Formula; System; Theory; Remark; Result
clean AlN(10-10); "surface Al atom (bonded to H and 3 N; 0.1 Å below the adsorbate-free surface's top heavy atom) beside intact adsorbed SiH3(NMe2), at a coverage of 1.08/nm²"; HSE06 ΔSCF on r2SCAN+rVV10 geometries; "its lab check passed, but had no case like this; its calibration, in a metal, may not carry over; at best metastable, as a reacted form is lower"; core-level Al 2p3/2 binding energy (from the vacuum level of the adsorbate-free surface, calibrated to one measured line) 77.29 eV
chlorinated α-phase Al2O3(0001) bearing 5.1 terminal chlorine (Cl) and 5.1 bridging OH groups per nm²; "surface Al atom (bonded to 3 O, and to N of the adsorbate; 2.2 Å below the adsorbate-free surface's top heavy atom) beside the adsorbed product of the step O-H* + SiH(NMe2)3 → O-SiH(NMe2)2* + HNMe2, at a coverage of 0.73/nm²"; PBEsol ΔSCF on r2SCAN+rVV10 geometries; "its lab check passed, but had no case like this; its calibration, in a metal, may not carry over; the product may have lower forms"; core-level Al 2p3/2 binding energy (from the vacuum level of the adsorbate-free surface, calibrated to one measured line) 80.95 eV
pristine aluminum (111) substrate; "surface Al atom (bonded to 9 Al, and to Ta of the adsorbate; level with the adsorbate-free surface's top heavy atom) beside intact adsorbed TaCl5, at a coverage of 0.91/nm²"; r2SCAN ΔSCF on r2SCAN+rVV10 geometries; its lab check passed, but had no case like this; "core-level Al 2p3/2 binding energy (from the Fermi level, calibrated to one measured line) 72.43 eV; core-level Al 2p3/2 binding-energy shift (relative to the substrate's own line) -0.22 eV; initial-state part of the Al 2p3/2 shift (relative to the substrate's own line) -0.26 eV; final-state (screening) part of the Al 2p3/2 shift (relative to the substrate's own line) 0.04 eV"